| formula | method | remark | log10 of the high-pressure rate constant in s⁻¹ (200 °C) | log10 of the high-pressure rate constant in s⁻¹ (300 °C) | log10 of the high-pressure rate constant in s⁻¹ (400 °C) |
|---|---|---|---|---|---|
| the gas-phase reaction BCl2(NEtMe) → BCl2(NHMe) + C2H4 | transition-state theory on CCSD(T)//PBE0-D3(BJ) | not checked against measurements | -24.9 | -18.1 | -13.3 |
| the gas-phase reaction Pt(MeCp)HMe2 → Pt(MeCp)Me + CH4 | transition-state theory on ωB97M-V//PBE0-D3(BJ) | not checked against measurements; the saddle lies below the separated products; a ground state's spin is unsure | 5.7 | 7.0 | 8.0 |
| gas-phase reaction SiEt4 → SiHEt3 + C2H4 | transition-state theory on ωB97M-V//PBE0-D3(BJ) | not checked against measurements | -26.5 | -19.4 | -14.4 |
| gas-phase reaction AlMe2(OtBu) → AlMe2(OH) + Me2C=CH2 | transition-state theory on ωB97M(2)//PBE0-D3(BJ) | not checked against measurements | -14.8 | -9.8 | -6.3 |
| the gas-phase reaction Ti(OiPr)4 → Ti(OH)(OiPr)3 + propene | transition-state theory on r2SCAN-D4//PBE0-D3(BJ) | not checked against measurements | -11.5 | -7.0 | -3.8 |
| gas-phase reaction GaMe2(NEt2) → GaMe2(NHEt) + C2H4 | transition-state theory on ωB97M-V//PBE0-D3(BJ) | not checked against measurements | -17.9 | -12.4 | -8.5 |
| gas-phase reaction HfCp2(OiPr)2 → HfCp2H(OiPr) + Me2CO | transition-state theory on ωB97M-V//PBE0-D3(BJ) | not checked against measurements | -10.6 | -6.4 | -3.5 |
| the gas-phase reaction MoO2HBr → MoO2 + HBr | transition-state theory on PBE0-D3(BJ) | not checked against measurements; the saddle lies below the separated products; the products need a change of spin | -16.5 | -10.6 | -6.5 |
| gas-phase reaction Zr(NMe2)3(OEt) → Zr(NMe2)3(OH) + C2H4 | transition-state theory on PBE0-D3(BJ) | not checked against measurements | -17.3 | -11.9 | -8.1 |
| the gas-phase reaction AlMe2(NEtMe) → AlHMe2 + MeN=CHMe | transition-state theory on ωB97M(2)//PBE0-D3(BJ) | not checked against measurements; the saddle lies below the separated products | -4.1 | -1.1 | 1.1 |
| gas-phase reaction TaCl4(NHiPr) → TaCl4(NH2) + propene | transition-state theory on ωB97M-V//PBE0-D3(BJ) | not checked against measurements | -11.3 | -6.8 | -3.6 |
| gas-phase reaction ZnMe(NHMe) → ZnHMe + HN=CH2 | transition-state theory on ωB97M(2)//PBE0-D3(BJ) | not checked against measurements | -7.8 | -4.2 | -1.7 |